{"compound": "amorphous In-Ga-Zn oxide (In:Ga:Zn = 10:1:1)", "system": "O atom (bonded to 4 In at 2.14 to 2.19 Å), defect-free, quenched sample 5", "method": "LAK on r2SCAN geometries", "remark": "such values missed their lab check; a learned potential made the glass", "¹⁷O QCC (C_Q) [MHz]": 2.50}
{"compound": "amorphous In-Zn-O with In:Zn = 1:3", "system": "O atom (bonded to 1 In and 3 Zn; 3.85 Å from the defect) at interstitial H (charge -1; as H on metal; nearest metals Zn at 1.6 Å, Zn at 1.7 Å, Zn at 2.8 Å, Zn at 3.1 Å and Zn at 3.2 Å)", "method": "r²SCAN", "remark": "such values missed their lab check; a learned potential made the glass; usually not the lowest form at this charge; includes a lasting rearrangement of the glass", "¹⁷O QCC (C_Q) [MHz]": 2.01, "asymmetry parameter of the nuclear quadrupole interaction": 0.88}
{"compound": "amorphous 1:4:1 indium-gallium-zinc oxide", "system": "O atom (bonded to 2 In and 2 Ga; 2.76 Å from the defect) at an O vacancy holding one H (charge +1; as H on metal; the missing O was bonded to 1 In and 3 Ga; nearest metals Ga at 1.9 Å, Ga at 2.1 Å, Ga at 2.5 Å, In at 2.5 Å and Ga at 3.2 Å)", "method": "LAK on r2SCAN geometries", "remark": "such values missed their lab check; a learned potential made the glass", "¹⁷O QCC (C_Q) [MHz]": 3.30}
{"compound": "amorphous In-Zn oxide (In:Zn = 5:1)", "system": "O atom (bonded to 3 In and 1 Zn at 2.02 to 2.20 Å), defect-free, quenched sample 5", "method": "r2SCAN with semicore states", "remark": "such values missed their lab check; a learned potential made the glass; the sign means little, as η is near 1", "¹⁷O QCC (C_Q) [MHz]": -1.37}
{"compound": "amorphous Ga-Zn-O with Ga:Zn = 2:1", "system": "O atom (bonded to 1 Ga and 2 Zn; 3.19 Å from the defect) at an O vacancy holding one H (charge -1; as H on metal; the missing O was bonded to 2 Ga and 1 Zn; nearest metals Ga at 1.8 Å, Ga at 1.9 Å, Ga at 3.1 Å, Ga at 3.1 Å and Zn at 3.3 Å)", "method": "LAK on r2SCAN geometries", "remark": "such values missed their lab check; a learned potential made the glass; metals trap two of the electrons; the sign means little, as η is near 1", "¹⁷O QCC (C_Q) [MHz]": -3.64}
{"compound": "amorphous Ga2O3", "system": "O atom (bonded to 3 Ga; 3.15 Å from the defect) at an O vacancy holding two H (charge +2; as one H on metal and a hydroxyl; the missing O was bonded to 3 Ga; nearest metals Ga at 1.8 Å, Ga at 1.9 Å, Ga at 2.3 Å, Ga at 3.0 Å and Ga at 3.7 Å)", "method": "r²SCAN", "remark": "such values missed their lab check; a learned potential made the glass", "¹⁷O QCC (C_Q) [MHz]": 4.61, "asymmetry parameter of the nuclear quadrupole interaction": 0.60}
{"compound": "amorphous 4:1:1 indium-gallium-zinc oxide", "system": "O atom (bonded to 3 In and 1 Zn; 2.86 Å from the defect) at an O vacancy with one H 3.5 Å away (charge -1; as H on metal; the missing O was bonded to 2 In and 1 Ga; the metals nearest to the vacant site are In at 1.7 Å, In at 1.8 Å, In at 2.1 Å, In at 3.0 Å and In at 3.6 Å)", "method": "r²SCAN", "remark": "such values missed their lab check; a learned potential made the glass; it may ionize in a larger cell; metals trap two of the electrons, and in HSE06 such forms are almost never as stable as charge +1", "¹⁷O QCC (C_Q) [MHz]": 3.00, "asymmetry parameter of the nuclear quadrupole interaction": 0.30}
{"compound": "amorphous In-Ga-O with In:Ga = 3:1", "system": "O atom (bonded to 3 In at 2.07 to 2.19 Å), quenched sample no. 8, free of defects", "method": "r2SCAN with semicore states", "remark": "such values missed their lab check; a learned potential made the glass", "¹⁷O QCC (C_Q) [MHz]": 4.82}
{"compound": "amorphous In-Ga-O with In:Ga = 1:5", "system": "O atom (bonded to 1 In and 2 Ga; 3.01 Å from the defect) (the lower in coupling of 2 such) at interstitial H (charge -1; as H on metal; nearest metals Ga at 1.5 Å, In at 2.5 Å, Ga at 2.8 Å, Ga at 2.9 Å and Ga at 3.2 Å)", "method": "LAK on r2SCAN geometries", "remark": "such values missed their lab check; a learned potential made the glass; usually not the lowest form at this charge", "¹⁷O QCC (C_Q) [MHz]": 4.87}
{"compound": "amorphous 1:3:2 indium-gallium-zinc oxide", "system": "O atom (bonded to 1 In, 2 Ga and 1 Zn; to 2 Ga and 1 Zn without the defect; 2.68 Å from the defect) at an O vacancy holding two H (charge +2; as one H on metal and a hydroxyl; the missing O was bonded to 2 Ga and 2 Zn; nearest metals Zn at 1.5 Å, Ga at 1.9 Å, Zn at 2.2 Å, Ga at 2.3 Å and Ga at 3.3 Å)", "method": "HSE06 on r2SCAN geometries", "remark": "such values missed their lab check; a learned potential made the glass; the sign means little, as η is near 1", "¹⁷O QCC (C_Q) [MHz]": 3.42}
{"compound": "amorphous 2:3:1 indium-gallium-zinc oxide", "system": "O atom (bonded to 2 In and 1 Ga at 1.86 to 2.14 Å), quenched sample no. 6, free of defects", "method": "r2SCAN with semicore states", "remark": "such values missed their lab check; a learned potential made the glass", "¹⁷O QCC (C_Q) [MHz]": 5.08}
{"compound": "amorphous Ga-Zn-O with Ga:Zn = 1:2", "system": "O atom (bonded to 2 Ga and 1 Zn; 3.75 Å from the defect) at interstitial H (charge +1; as a hydroxyl; nearest metals Ga at 2.5 Å, Zn at 2.5 Å, Zn at 2.8 Å, Ga at 3.0 Å and Zn at 3.3 Å)", "method": "HSE06 on r2SCAN geometries", "remark": "such values missed their lab check; a learned potential made the glass; includes a lasting rearrangement of the glass", "¹⁷O QCC (C_Q) [MHz]": 5.87}
{"compound": "amorphous In-Ga-Zn oxide (In:Ga:Zn = 2:1:1)", "system": "O atom (of a hydroxyl; neighbours In at 2.08 Å (which has 6 O), In at 2.29 Å (6 O), In at 2.51 Å (7 O); H at 0.982 Å; 0.98 Å from the defect) at interstitial H (charge +1; as a hydroxyl; nearest metals Zn at 2.5 Å, In at 2.5 Å, Ga at 2.7 Å, In at 2.7 Å and In at 2.9 Å)", "method": "LAK on r2SCAN geometries", "remark": "such values missed their lab check; a learned potential made the glass; includes a lasting rearrangement of the glass; the sign means little, as η is near 1", "¹⁷O QCC (C_Q) [MHz]": -5.22, "asymmetry parameter of the nuclear quadrupole interaction": 0.99}
{"compound": "amorphous Ga-Zn-O with Ga:Zn = 5:1", "system": "O atom (bonded to 2 Ga and 1 Zn; 2.97 Å from the defect) at interstitial H (charge -1; as a hydroxyl; nearest metals Ga at 2.4 Å, Ga at 2.5 Å, Ga at 2.6 Å, Ga at 2.6 Å and Ga at 2.9 Å)", "method": "LAK on r2SCAN geometries", "remark": "such values missed their lab check; a learned potential made the glass; metals trap two of the electrons; includes a lasting rearrangement of the glass", "¹⁷O QCC (C_Q) [MHz]": 5.16}
{"compound": "a-InGaZnO4 cooled at a rate of 3 × 10¹² K/s", "system": "O atom (bonded to 3 Ga; 2.99 Å from the defect) at an O vacancy with one H 2.2 Å away (charge -1; as H on metal; the missing O was bonded to 1 In, 1 Ga and 2 Zn; the metals nearest to the vacant site are Ga at 1.7 Å, Zn at 1.8 Å, Zn at 2.3 Å, In at 2.4 Å and Zn at 2.9 Å)", "method": "LAK on r2SCAN geometries", "remark": "such values missed their lab check; a learned potential made the glass; metals trap two of the electrons, and in HSE06 such forms are almost never as stable as charge +1", "¹⁷O QCC (C_Q) [MHz]": 4.48}
{"compound": "amorphous In-Zn oxide (In:Zn = 1:5)", "system": "O atom (bonded to 4 Zn; 3.19 Å from the defect) at an O vacancy holding two H (charge +2; as one H on metal and a hydroxyl; the missing O was bonded to 2 In and 2 Zn; nearest metals Zn at 1.9 Å, Zn at 1.9 Å, In at 2.6 Å, In at 2.9 Å and Zn at 3.3 Å)", "method": "LAK on r2SCAN geometries", "remark": "such values missed their lab check; a learned potential made the glass", "¹⁷O QCC (C_Q) [MHz]": -1.08}